Calculated properties

With rev-vdW-DF2//r2SCAN+rVV10, we obtain for the reaction [C2H3O2]* + WF6 → F* + [C2H3O2]WF5 at a full inhibitor layer of acetic acid (bound by AcOH + NH2* → C2H3O2* + NH3; 4.3 per nm²), less one molecule per cell, on amorphous Si3N4 with 4.3 NH2 and 4.3 NH per 100 Å² of surface (1.16 nm² cell) (remark: not checked against measurements; a higher saddle may lie on the way; an unconfirmed saddle; its edge-sharing tetrahedra may be unusually reactive; one patch of a glass that a learned potential made; the slab has a lower form) a ΔE‡ relative to the separated reactants of 1.05 eV and an activation barrier from the adsorbed state of 1.53 eV.

With HSE06-D3(BJ)//r2SCAN+rVV10, we obtain for the ligand transfer O* + NbF5 → O-NbF4* + F*, which hands F to a top Al atom (originally bonded to 3 O) on bare amorphous Al2O3 (1.11 nm² cell) (remark: not checked against measurements; a higher saddle may lie on the way; one patch of a glass that a learned potential made) a saddle-point energy relative to the separated reactants of -2.64 eV and a transition-state energy relative to the final state, E_TS − E_FS of 0.02 eV.

With r2SCAN+rVV10, we obtain for the reaction SiH3* → SiH2* + H* (decomposition of an adsorbed fragment; the group's H moves to a surface Si atom that is three or more bonds from its site, and its Si atom bonds to a surface Ge atom that is two bonds from its site) at the two atoms of one dimer (Si-SiH3 and Si-H) on otherwise clean Si(001)-2×1, with one Ge atom in the nearest like top site that isn't bonded to the site (2.36 nm² cell) (remark: this method missed its lab check on barriers; a spin crossing wasn't calculated; a structure isn't fully relaxed) a forward reaction barrier, E_a,fwd of 0.88 eV and a reverse barrier height E_b,rev of 1.32 eV.

With harmonic transition-state theory on RPBE//rev-vdW-DF2, we obtain for the step in which adsorbed MoF5 and adsorbed SiH3 react to give adsorbed MoF4 and adsorbed SiH3F on Si-terminated Mo3Si(110) a log10 of the forward rate coefficient in s⁻¹ per surface site at 200 °C, for unit coverages of the reactants of 6.9, a log10 of the forward rate coefficient in s⁻¹ per surface site at 300 °C, for unit coverages of the reactants of 7.9 and a log10 of the forward rate coefficient in s⁻¹ per surface site at 400 °C, for unit coverages of the reactants of 8.6.

With B3LYP-D4/C-PCM, we obtain for the 2nd intermediate of Ge-O scission in GeO2 wet etching (etchant HCl, water solvent, cluster model Ge(OH)3-OGe(OH)3) (3 further explicit waters, etchant at 1 mol/L, its parts already together, associative path; at this point: adduct) an interatomic distance r(Ge-O) for the bond to the departing group of 1.980 Å, a Ge-Cl bond length (entering group) of 2.338 Å and a ∠(new bond, bond to LG) of 179 deg.

Calculations on gaseous CF3CHFCF3 (name: 1,1,1,2,3,3,3-heptafluoropropane) with ωB97M-V//ωB97X-D3(BJ) yield a cation energy change on optimisation from the neutral molecule's geometry of -1.20 eV.

Calculations on gaseous SiMe(OEt)⁻ (doublet, anion of: ethoxo(methyl)silicon) with ωB97X-D3(BJ) (remark: more diffuse functions might bind the anion more; the ion is at best metastable) yield an energy of zero-point vibrations of 2.878 eV.

With r²SCAN, we obtain for an Ir interstitial defect in 4H-SiC (net spin 1 μB at charge 0 and 0 μB at charge -1) (remark: from an extrapolated curve; such barriers missed their lab check, and real ones can be far lower) a classical hole capture barrier at charge -1 from the configuration coordinate diagram of 1.30 eV.

With r2SCAN+rVV10, we obtain for the reaction H* + H* → H2(g) (recombinative desorption) at neighbouring atoms of two dimers in one row (Ge-H and Ge-H) on otherwise bare Ge(001)-2×1 with one Sn atom paired with the first atom in its dimer (2.56 nm² cell) (remark: this method missed its lab check on barriers) a forward reaction barrier, E_a,fwd of 1.57 eV and an E_a,rev (from adsorbed products) of 0.58 eV.

Calculations on the reaction CH3* → CH2* + H* on Si/Ti-terminated C54-TiSi2(131) (axes a < b < c) with RPBE//rev-vdW-DF2 yield an E_TS − E_IS, with the adsorbed reactant as initial state of 0.89 eV.

With binary-encounter-Bethe (BEB) theory on Hartree-Fock orbitals with an ωB97M-V threshold, we obtain for gaseous PMe2(NEt2) (name: (diethylamino)dimethylphosphine) (remark: not checked against measurements) a k_iz (Maxwellian, T_e = 2 eV) of 8.2e-16 m³/s, a k_iz (Maxwellian, T_e = 3 eV) of 5.3e-15 m³/s, a k_iz (Maxwellian, T_e = 5 eV) of 3.1e-14 m³/s and a k_iz (Maxwellian, T_e = 10 eV) of 1.5e-13 m³/s.

Calculations on a short-circuited MIM structure (insulator: wurtzite AlN(0001), electrodes: CoSi2(110)) (8 cation planes thick, fluorite-type CoSi2 strained to fit the film, abrupt single-domain model, planes counted from the interface that the polarization points away from) with r2SCAN+rVV10 (remark: not checked against measurements) yield a cation–anion polar displacement along the film normal in cation plane 1 of 0.59 Å, a cation–anion polar displacement along the film normal in cation plane 2 of 0.60 Å, a cation–anion polar displacement along the film normal in cation plane 3 of 0.61 Å, a cation–anion polar displacement along the film normal in cation plane 4 of 0.60 Å, a cation–anion polar displacement along the film normal in cation plane 5 of 0.60 Å and a cation–anion polar displacement along the film normal in cation plane 6 of 0.61 Å.

With r²SCAN, we obtain for Ge migration by the interstitial mechanism in anatase TiO2 (I41/amd) (path: the lowest for long-range travel, charge +4) (remark: not checked against measurements) a migration energy of 1.34 eV, a migration volume (positive if pressure raises the barrier) of -1.2 Å^3, a strain derivative of the migration barrier for biaxial strain in the (001) plane (tensile positive) of -9 meV/%, a smallest signed change in migration barrier per unit tensile strain over all orientations, uniaxial stress along [100] of -44 meV/% and a largest (most positive) strain coefficient of the migration energy among orientations, under uniaxial tension along [100] of 36 meV/%.

Calculations on the removal of one surface atom as H2O(g) on hydroxylated bixbyite In2O3(111), with 3.4 bridging OH per nm², after adsorbing 2.3 HCl per nm² (1.78 nm² cell) with rev-vdW-DF2//r2SCAN+rVV10 (remark: not checked against measurements; a rebuilt layer, which a real surface needn't reach; an upper bound) yield a ΔE_removal at the most favorable site found, with any ligands drawn from the surface of 0.83 eV.

Calculations on the reaction O-H* + SiCl4 → O-SiCl3* + HCl (first ligand exchange) on α-cristobalite SiO2(101) with 4.9 Q3 silanols (single Si-OH) per nm² (1.63 nm² cell) with r2SCAN+rVV10 (remark: not checked against measurements) yield an E_ads before reaction (negative = bound) of -0.41 eV, a reaction energy after desorption of the gaseous product, relative to the separated reactants of -0.48 eV, a reaction energy excluding product desorption (separated reactants to adsorbed products) of -0.93 eV and an E_des of the gaseous product of 0.45 eV.

Calculations on antisite Ga on the N sublattice in GaN (charge -1, spin 1/2, about Cs symmetry, nucleus: N with 4 Ga at 1.92 to 1.96 Å, 3.28 Å from the atom with the most spin, mean of 4 alike) with HSE06 yield a principal component of A(¹⁴N) with the smallest absolute value of 14.4 MHz, an intermediate-magnitude principal value of the ¹⁴N hyperfine tensor of 14.4 MHz, a principal ¹⁴N hyperfine coupling constant of largest magnitude of 22.2 MHz and a core contribution to A_iso(¹⁴N) of -2.34 MHz.